HSE06 on r2SCAN+rVV10 geometries gives antipolar orthorhombic (Pbca) HfO2 with Ce on 12.5% of the cation sites (clamped to the polar phase's (111) plane at +2% biaxial strain, in its own lowest orientation, one quasi-random Hf28Ce4O64 cell) (remark: not checked against measurements) an offset of the highest occupied level from that of the polar Pca2_1 film, aligned at the anions of -0.05 eV and a conduction band minimum relative to that of the polar Pca21 film (aligned at the anions) of 0.02 eV.

HSE06 on r2SCAN+rVV10 geometries predicts that polar orthorhombic (Pca21) HfO2 with Lu on 6.25% of the cation sites and compensating vacancies on 1.56% of the O sites (clamped to the polar phase's (001) plane at 0% biaxial strain, in its own lowest orientation, one quasi-random Hf30Lu2O63 cell) (remark: not checked against measurements) has an offset of the highest occupied level from that of the polar Pca2_1 film, aligned at the anions of 0.00 eV and a conduction band minimum relative to that of the polar Pca21 film (aligned at the anions) of 0.00 eV.